First-principles data

Task: estimate the r2SCAN result for a Ga atom (bonded to 5 O at 1.83 to 2.04 Å) in low-density a-InGaZnO4 (ρ = 5.24 g/cm³) (melt-quench model no. 3, without defects) (remark: such values missed their lab check; a learned potential made the glass).
Answer: ⁷¹Ga quadrupole coupling constant (C_Q) -25.2 MHz and electric field gradient asymmetry parameter 0.45